Computed values

* Ru(0001) surface with a 1/4 ML p(2×2) oxygen adlayer in hcp hollow sites, Br atom (bonded to Ti, and to 2 Ru of the surface; Br-Ti 2.61 Å, Br-surface Ru 2.60 to 2.75 Å) of intact adsorbed TiBr4, areal coverage of 0.99 per square nanometer: PBEsol ΔSCF on r²SCAN+rVV10 geometries (remark: not checked against measurements; partly dissociated, with a bond stretched by over 18%; at best metastable, as a reacted form is lower; a bond of the surface opens) BE(Br 3d5/2) + Φ(adsorbate-free surface) − BE(Br 3d5/2, Br bonded to Ti in TiBr4 gas) -1.27 eV